Calculated properties

Formula  System  Method  Remark  Smallest pseudocubic lattice constant [Å]  Middle pseudocubic lattice parameter [Å]  Longest pseudocubic lattice parameter [Å]
tetragonal (P42/nmc) HfO2 with Co on 9.38% of the cation sites and compensating vacancies on 4.69% of the O sites  stress-free, one quasi-random Hf29Co3O61 cell  DFT-LDA  not checked against measurements; the tetragonal cell is distorted, and is tetragonal only on average  5.009  5.029  5.044